{"compound": "FeNbGe2", "space_group": "P4/nmm", "method": "PBEsol+DMFT", "largest long-lived d-shell local moment in the paramagnetic state [Bohr magnetons]": 1.727, "largest instantaneous d-shell moment m_inst [Bohr magnetons]": 2.280}
{"compound": "In4GaAl3P8", "space_group": "Pm", "system": "Ge substituting for Al (site 3 of 3), 1 in 6", "method": "TASK", "remark": "doubtful: the moment doesn't fit the electron count, so bands are partly filled on this k-mesh", "computed width of the largest electronic gap close to EF [eV]": 0.454, "computed highest occupied to lowest unoccupied eigenvalue gap [eV]": 0.000}
{"compound": "trigonal HfSTe", "space_group": "P3m1", "system": "2D sheet, 1-layer-thick film", "method": "rVV10", "N(E) within ~0.2 eV of EF [states/eV per atom]": 0.242}
{"compound": "CaZnIn", "space_group": "P-62m", "system": "(10-10) surface, 12.6 Å film", "method": "DFT-r2SCAN", "⟨dNN⟩ [Å]": 2.949, "distance between the top and bottom atomic planes of the slab [Å]": 11.50, "separation of the closest pair of atoms [Å]": 2.796}
{"compound": "hexagonal NaH3PNO3", "space_group": "P6_3", "system": "substitutional Ag on the Na site (AgNa), on 1 of 6 sublattice sites", "method": "LAK", "computed width of the largest electronic gap close to EF [eV]": 4.213, "computed highest occupied to lowest unoccupied eigenvalue gap [eV]": 4.213}
{"compound": "monoclinic In6GaBi2", "space_group": "C2/m", "method": "OFR2", "N(E) within ~0.2 eV of EF [states/eV per atom]": 0.424}
{"compound": "CoPd", "system": "(0001) slab, around 8 Å thick, {111} surface in the parent cubic setting", "method": "DFT-HSE06", "computed electronic band gap [eV]": 0.0}
{"compound": "ZrIr", "space_group": "Cmcm", "system": "(001) surface, 8.6 Å film", "method": "r2SCAN+SOC", "remark": "doubtful: it includes the strain energy of another functional's geometry", "E_surf [J/m²]": 2.2}
{"compound": "(100) monoclinic Ga8Al3 surface", "space_group": "C2/m", "system": "t_film = 8.5 Å", "method": "TM", "remark": "doubtful: the cells may differ in a second way, such as a distortion that only some of them made, so their differences needn't come from the stated change", "N(E) within ~0.2 eV of EF [states/eV per atom]": 0.336}
{"compound": "(110) orthorhombic NbPt2 surface", "space_group": "Immm", "system": "t_film = 9.1 Å", "method": "HISS", "vacuum work function [eV]": 4.9}
{"compound": "rhombohedral Ga7Te10", "space_group": "R32", "system": "substitutional Hg on the Ga site (HgGa) (site 1 of 3), on 1 of 14 sublattice sites", "method": "DFT-HSE06", "remark": "doubtful: it includes the strain energy of another functional's geometry", "energy of substitution [eV]": 1.1}
{"compound": "(100) tetragonal Pd8Au surface", "space_group": "I4/mmm", "system": "t_film = 8.3 Å", "method": "DFT-HSE06", "remark": "doubtful: it includes the strain energy of another functional's geometry", "E_surf [J/m²]": 1.5}
{"compound": "tetragonal Ru3NiAl4", "space_group": "I4/mmm", "system": "substitutional Mn on the Ni site (MnNi), on 1 of 4 sublattice sites", "method": "PET-OMat-S (machine-learned potential)", "energy of substitution [eV]": 0.7}
{"compound": "In5Sn2Bi5", "space_group": "C2/m", "system": "Mg substituting for Bi (12-fold site), 1 in 15", "method": "DFT-HSE06", "remark": "doubtful: it relaxed to a cell whose proportions differ from the given one's by over 8%", "energy of substitution [eV]": -0.2}
{"compound": "LaScZnIn", "space_group": "P42/mmc", "method": "DFT-r2SCAN", "density [g/cm3]": 5.976, "⟨dNN⟩ [Å]": 3.203, "lattice parameter along the a axis [Å]": 5.203, "unit cell dimension c [Å]": 7.473, "average bond length from La to its 8 closest atoms [Å]": 3.203}
{"compound": "trigonal Pt2Si", "space_group": "P31m", "system": "substitutional Ta on the Pt site (TaPt) (11-fold site), on 1 of 18 sublattice sites", "method": "vdW-DF3-opt1", "N(E) within ~0.4 eV of EF [states/eV per atom]": 0.289}
{"compound": "trigonal MgO", "space_group": "P3m1", "system": "substitutional H on the O site (HO) (site 4 of 6), on 1 of 24 sublattice sites", "method": "DFT-HSE06", "remark": "doubtful: the k-mesh, or the interpolation on it, may be too coarse", "computed width of the largest electronic gap close to EF [eV]": 5.135, "expt.": "undoped MgO (rocksalt, Fm-3m): band gap 7.5 eV (direct)"}
{"compound": "tetragonal YPdZnGe2", "space_group": "I-4m2", "system": "substitutional Al on the Ge site (AlGe), on 1 of 10 sublattice sites", "method": "DFT-r2SCAN", "N(E) within ~0.4 eV of EF [states/eV per atom]": 0.219}
{"compound": "monoclinic Ta2Se3", "space_group": "P2_1/m", "method": "MACE-MPA-0 (machine-learned potential)", "enthalpy of formation [eV per atom]": -0.7}
{"compound": "trigonal Sc2C", "space_group": "P-3m1", "system": "substitutional Pb on the Sc site (PbSc), on 1 of 18 sublattice sites", "method": "TM", "N(E) within ~0.4 eV of EF [states/eV per atom]": 0.744}
{"compound": "orthorhombic Zn3V2O8", "space_group": "Cmce", "system": "substitutional Sn on the vanadium site (Sn_V), on 1 of 4 sublattice sites", "method": "DFT-r2SCAN", "energy of substitution [eV]": 5.8}
{"compound": "Li2AlBS4", "space_group": "I-4", "system": "Si substituting for B, 1 in 8", "method": "DFT-r2SCAN", "remark": "doubtful: the k-mesh, or the interpolation on it, may be too coarse", "average distance from the dopant site to its 4 nearest neighbors [Å]": 2.212, "ΔV_atom/V_atom [%]": 1.425}
{"compound": "trigonal BaOsCoO6", "space_group": "P312", "system": "neutral H interstitial (H_i), supercell of 27 atoms", "method": "r2SCAN+rVV10", "computed width of the largest electronic gap close to EF [eV]": 0.324, "computed highest occupied to lowest unoccupied eigenvalue gap [eV]": 0.324}
{"compound": "hexagonal Ta4Nb3N7", "space_group": "P-6m2", "system": "substitutional C on the N site (CN) (site 4 of 4), doped with 14.3% carbon", "method": "DFT (LDA)", "computed highest occupied to lowest unoccupied eigenvalue gap [eV]": 0.000}
{"compound": "orthorhombic HfCoSi", "space_group": "Pnma", "system": "substitutional Bi on the Co site (BiCo), on 1 of 8 sublattice sites", "method": "SOGGA11", "N(E) within ~0.4 eV of EF [states/eV per atom]": 0.645}
{"compound": "NbSi2", "space_group": "P3112", "system": "Zr substituting for Nb, 1 in 9", "method": "DFT-PBEsol", "N(E) within ~0.4 eV of EF [states/eV per atom]": 0.311}
{"compound": "triclinic Ba2SnTe3", "space_group": "P-1", "system": "substitutional I on the Te site (ITe) (5-fold site), on 1 of 18 sublattice sites", "method": "DSH", "remark": "doubtful", "computed width of the largest electronic gap close to EF [eV]": 1.509, "net spin magnetic moment per cell [Bohr magnetons]": 1, "maximum local spin moment [Bohr magnetons]": 0.294}
{"compound": "trigonal ordered Hf0.5Zr0.5S0.5Se1.5", "space_group": "P3m1", "system": "neutral O interstitial (O_i), supercell of 48 atoms", "method": "HSE06+D3(BJ)", "computed width of the largest electronic gap close to EF [eV]": 0.465, "computed highest occupied to lowest unoccupied eigenvalue gap [eV]": 0.465}
{"compound": "(11-20) trigonal Cs2NaMnH6 surface", "space_group": "P-3m1", "system": "t_film = 9.3 Å", "method": "r2SCAN+rVV10", "valence band maximum below the vacuum level [eV]": 1.8}
{"compound": "orthorhombic W3Ru3Pt2", "space_group": "Pmmm", "system": "neutral Pt monovacancy (VPt), 32-atom host supercell, chemical potentials taken from the elemental phases", "method": "r2SCAN+SOC", "remark": "doubtful: it includes the strain energy of another functional's geometry", "defect formation energy [eV]": 4.0}
{"compound": "TiMoSe4", "system": "substitutional As on the Se site (AsSe) (next to 1 Mo and 2 Ti) in a sheet, doped with 4.17% arsenic", "method": "DFT-PBEsol", "vacuum work function [eV]": 5.5}
{"compound": "Nb3S4", "space_group": "P63/m", "system": "Br substituting for S (6-fold site), 4.17% Br", "method": "DFT-HSE06", "N(E) within ~0.4 eV of EF [states/eV per atom]": 0.283}